Simulation summary

When a Ta interstitial in 4H-silicon carbide (4H polytype, charge 0, spin 1/2, about C3v symmetry, nucleus: Si with 4 C at 1.78 to 2.01 Å and 1 Ta at 2.25 Å, 2.25 Å from the atom with the most spin, mean of 3 alike) is calculated with HSE06, the Voronoi atomic spin population ρ is 0.022 electrons, the PAW-sphere s spin population of the atom is -0.001 electrons, the p-orbital spin population in the atom's PAW sphere is 0.004 electrons and the integrated d spin density inside the atomic PAW sphere is 0.005 electrons.
We ran DD-PBE0 on HSE06 geometries on a vacancy of Ge next to a vacancy of Ge in diamond-cubic Ge (space group Fd-3m) (at the measured lattice, charge -1, spin 1/2, about Cs symmetry, nucleus: Ge with 4 Ge at 2.45 to 2.50 Å, 4.48 Å from the atom with the most spin, mean of 2 alike) (remark: this charge is never the stable one; may be spin-contaminated) and found that its Voronoi atomic spin population ρ is 0.012 electrons.
When a Fe interstitial in m-hafnia (charge +1, spin 3/2, about Ci symmetry, nucleus: Hf with 7 O at 2.04 to 2.24 Å, 3.8 Å from the atom with the most spin, mean of 2 alike) is calculated with r²SCAN on HSE06 geometries, the Voronoi atomic spin population ρ is 0.005 electrons.
We ran PBEsol on HSE06 geometries on a C interstitial in zinc-blende Si0.5Ge0.5 (space group F-43m, No. 216) (an ordered alloy, charge -1, spin 1/2, about Cs symmetry, nucleus: Si with 4 Ge at 2.40 to 2.49 Å, 5.86 Å from the atom with the most spin) and found that its Voronoi atomic spin population ρ is 0.045 electrons.
We ran r²SCAN on HSE06 geometries on In replacing Al in sapphire (aluminum oxide) (charge +1, spin 1/2, about C1 symmetry, nucleus: Al with 6 O at 1.85 to 1.97 Å, 3.33 Å from the atom with the most spin) and found that its Voronoi atomic spin population ρ is -0.002 electrons.
When a Zn interstitial in c-silicon (charge +1, spin 1/2, about Td symmetry, nucleus: Si with 4 Si at 2.36 to 2.42 Å and 1 Zn at 2.76 Å, 2.76 Å from the atom with the most spin, mean of 6 alike) is calculated with DD-PBE0 on HSE06 geometries (remark: probably depends on the cell's size), the Voronoi atomic spin population ρ is 0.016 electrons.
We ran r²SCAN on HSE06 geometries on Pt replacing Si in β-silicon nitride (space group P63/m, No. 176) (charge -3, spin 1/2, about C1 symmetry, nucleus: Pt with 4 N at 2.00 to 2.28 Å and 1 Si at 2.30 Å, part of the defect and with the most spin) and found that its Voronoi atomic spin population ρ is 0.577 electrons.
When a vacancy of As next to a vacancy of Ga in zinc-blende GaAs (space group F-43m) (charge +1, spin 1/2, about Cs symmetry, nucleus: Ga with 4 As at 2.41 to 2.51 Å, 4.6 Å from the atom with the most spin, mean of 2 alike) is calculated with DD-PBE0 on HSE06 geometries (remark: sensitive to the k-mesh), the Voronoi atomic spin population ρ is 0.000 electrons.
When C on O's site in α-quartz SiO2 (space group P3221) (charge -1, spin 1/2, about C1 symmetry, nucleus: C with 2 Si at 1.74 Å, part of the defect and with the most spin) is calculated with r²SCAN on HSE06 geometries, the Voronoi atomic spin population ρ is 0.801 electrons.
We ran PBEsol on HSE06 geometries on a vacancy of Zr in HfZrO4 (space group Pc) (polar orthorhombic phase, Hf and Zr in alternate (001) planes, charge -3, spin 1/2, about C1 symmetry, nucleus: Hf with 7 O at 2.01 to 2.28 Å, 2.12 Å from the atom with the most spin) (remark: this charge is never the stable one) and found that its Voronoi atomic spin population ρ is -0.007 electrons.
We ran PBEsol on HSE06 geometries on a Si-on-Hf antisite defect in hafnon (hafnium silicate) (charge +1, spin 1/2, about C1 symmetry, nucleus: Si with 5 O at 1.74 to 1.87 Å and 1 Si at 2.54 Å, part of the defect, 3.05 Å from the atom with the most spin) (remark: a lower, rearranged state exists) and found that its Voronoi atomic spin population ρ is -0.001 electrons.
When a vacancy on the In sublattice in zinc-blende indium phosphide (space group F-43m, No. 216) (charge 0, spin 1/2, about Cs symmetry, nucleus: In with 3 P at 2.59 to 2.70 Å and 1 In at 3.09 Å, 3.65 Å from the atom with the most spin, mean of 2 alike) is calculated with DD-PBE0 on HSE06 geometries (remark: a lower, rearranged state exists; the state is in doubt), the Voronoi atomic spin population ρ is 0.063 electrons.
We ran PBEsol on HSE06 geometries on Mg replacing Sn in cassiterite (tin dioxide) (charge +1, spin 3/2, about Cs symmetry, nucleus: Sn with 6 O at 2.02 to 2.20 Å, 2.2 Å from the atom with the most spin, mean of 2 alike) (remark: a lower, rearranged state exists; the ground state is unsure; not a gapped ground state in this method) and found that its Voronoi atomic spin population ρ is -0.006 electrons.
When interstitial Ti in wurtzite GaN (space group P63mc) (charge +2, spin 1, about C3v symmetry, nucleus: Ga with 4 N at 1.90 to 2.03 Å and 1 Ti at 2.65 Å, 2.65 Å from the atom with the most spin, mean of 3 alike) is calculated with HSE06, the Voronoi atomic spin population ρ is 0.011 electrons, the PAW-sphere s spin population of the atom is -0.002 electrons, the p-orbital spin population in the atom's PAW sphere is -0.004 electrons and the integrated d spin density inside the atomic PAW sphere is 0.009 electrons.
When Cu on Ti's site in rutile TiO2 (space group P42/mnm) (charge +2, spin 5/2, about C1 symmetry, nucleus: Ti with 6 O at 1.82 to 2.13 Å, 3.19 Å from the atom with the most spin) is calculated with HSE06 (remark: a lower, rearranged state exists), the Voronoi atomic spin population ρ is -0.037 electrons, the PAW-sphere s spin population of the atom is -0.003 electrons, the p-orbital spin population in the atom's PAW sphere is -0.006 electrons and the integrated d spin density inside the atomic PAW sphere is -0.034 electrons.
When Al on Ga's site next to interstitial F in InGaZnO4 (space group P2/m) (Ga and Zn ordered in rows, charge 0, spin 1/2, about C1 symmetry, nucleus: In with 6 O at 2.14 to 2.25 Å, 4.94 Å from the atom with the most spin) is calculated with HSE06, the Voronoi atomic spin population ρ is 0.000 electrons.